Computed values

Within PBEsol ΔSCF on r2SCAN+rVV10 geometries, a surface O atom (bonded to 2 Hf; level with the adsorbate-free surface's top heavy atom) beside intact adsorbed iPrOH on bare monoclinic-phase HfO$_{2}$ (001) substrate (coverage 0.95 per nm²) (remark: its lab check passed, but had no case like this; the surface is metastable, as it has a lower form; at best metastable, as a reacted form is lower; a bond of the surface opens) is found to have an O 1s core-level binding energy (CLBE, from the surface's pre-adsorption vacuum level, aligned to one measured peak) of 535.15 eV and an O 1s core-level shift with respect to the substrate line of -1.03 eV.
Within HSE06 ΔSCF on r2SCAN+rVV10 geometries, a surface O atom (bonded to H and Si, and to Hf of the adsorbate; level with the adsorbate-free surface's top heavy atom) beside the adsorbed product of the step O-Hf(OEt)3* → O-HfH(OEt)2* + MeCH=O (earlier: Hf(OEt)4 monomer binds at O-H and loses OEt as EtOH) on (101) surface of α-cristobalite SiO$_{2}$ with a single-silanol density of 4.9 nm⁻² (coverage 0.61 per nm²) (remark: its lab check passed, but had no case like this; the product may have lower forms) is found to have an O 1s core-level binding energy (CLBE, from the surface's pre-adsorption vacuum level, aligned to one measured peak) of 539.26 eV and an O 1s core-level shift with respect to the substrate line of 1.31 eV.
An O atom (in C11H19O2; bonded to C, and to Zr of the surface; accepting an H bond from O; one of 2 alike) of reacted 2,2,6,6-tetramethyl-3,5-heptanedione (enol) (split into C11H19O2 (on Zr) and H (on O)) on hydroxylated m-ZrO$_{2}$($\bar{1}$11) slab with 4.5 bridge-bonded OH per nm² of surface (coverage 0.56 per nm²) was studied in r2SCAN ΔSCF on r2SCAN+rVV10 geometries (remark: its lab check passed, but had no case like this; other products may be lower), where its O 1s core-level binding energy (CLBE, from the surface's pre-adsorption vacuum level, aligned to one measured peak) equals 536.30 eV, its O 1s core-level shift with respect to the substrate line equals 1.64 eV, its initial-state contribution to the O 1s core-level shift relative to the substrate peak equals 0.90 eV and its relaxation contribution to the O 1s chemical shift with respect to the substrate peak equals 0.74 eV.
Within HSE06 ΔSCF on r2SCAN+rVV10 geometries, an O atom (bonded to Ru, and to Ti of the surface; one of 2 alike) of intact adsorbed RuO4 on chlorinated rutile TiO2(110), with 2.6 terminal Cl and 2.6 bridging Cl per nm² (coverage 0.87 per nm²) (remark: its lab check passed, but had no case like this; less sure, as electrons probably drifted into a level that the hole pulls down) is found to have an O 1s core-level binding energy (CLBE, from the surface's pre-adsorption vacuum level, aligned to one measured peak) of 538.38 eV and an O 1s core-level shift with respect to the substrate line of 1.70 eV.
Within PBEsol ΔSCF on r2SCAN+rVV10 geometries, a surface O atom (bonded to Ga and In, and to Sn of the adsorbate; 0.3 Å below the adsorbate-free surface's top heavy atom) beside the adsorbed product of the step O-SnBr3* + H2O → O-SnBr2(OH)* + HBr (earlier: SnBr4 binds at O-H and loses Br as HBr) on amorphous InGaZnO$_{4}$ bearing 6.9 OH groups per square nanometer (coverage 0.86 per nm²) (remark: its lab check passed, but had no case like this; one small patch, and a learned potential made the glass; the surface is metastable, as it has a lower form; the product may have lower forms) is found to have an O 1s core-level binding energy (CLBE, from the surface's pre-adsorption vacuum level, aligned to one measured peak) of 535.33 eV and an O 1s core-level shift with respect to the substrate line of 0.69 eV.
Within PBEsol ΔSCF on r2SCAN+rVV10 geometries, an O atom (bonded to C, and to Si of the surface) of intact adsorbed acetic acid on unpassivated Si(111) surface in the 2×2 adatom–rest-atom structure (coverage 0.65 per nm²) (remark: the real surface's full reconstruction is left out; at best metastable, as a reacted form is lower; a bond of the surface opens) is found to have an O 1s core-level binding energy (CLBE, from the surface's pre-adsorption vacuum level, aligned to one measured peak) of 536.26 eV.
A surface O atom (bonded to H and Zn, and to Ta of the adsorbate; donating an H bond to O; 0.4 Å above the adsorbate-free surface's top heavy atom) beside the adsorbed product of the step O-H* + Ta(NMe2)5 → O-Ta(NMe2)4* + HNMe2 on hydroxylated wurtzite ZnO(0001), with 5.6 bridging OH per nm² (coverage 0.92 per nm²) was studied in HSE06 ΔSCF on r2SCAN+rVV10 geometries (remark: its lab check passed, but had no case like this; the slab has an unscreened polarization field; the slab's own field lowers the top's lines by roughly 0.2 eV against the substrate's; the product may have lower forms), where its O 1s core-level binding energy (CLBE, from the surface's pre-adsorption vacuum level, aligned to one measured peak) equals 533.79 eV and its O 1s core-level shift with respect to the substrate line equals 0.67 eV.
Within r2SCAN ΔSCF on r2SCAN+rVV10 geometries, a surface O atom (bonded to 3 Al, and to Si of the adsorbate; 0.2 Å below the adsorbate-free surface's top heavy atom) beside the adsorbed product of the step SiCl3* → SiCl2* + Cl* (earlier: Si2Cl6 dissociates at its bond to SiCl3; SiCl3 = trichlorosilyl) on bare α-Al2O3(0001) (coverage 0.73 per nm²) (remark: its lab check passed, but had no case like this; the product may have lower forms) is found to have an O 1s core-level binding energy (CLBE, from the surface's pre-adsorption vacuum level, aligned to one measured peak) of 537.57 eV, an O 1s core-level shift with respect to the substrate line of 2.23 eV, an initial-state contribution to the O 1s core-level shift relative to the substrate peak of 2.14 eV and a relaxation contribution to the O 1s chemical shift with respect to the substrate peak of 0.09 eV.